Computed values

Within r2SCAN+rVV10, NbSe3 (Cmcm) is found to have a reflectivity (450 nm) of 36 %, a reflectivity (550 nm) of 35 %, a reflectivity (633 nm) of 40 % and a reflectivity (650 nm) of 41 %.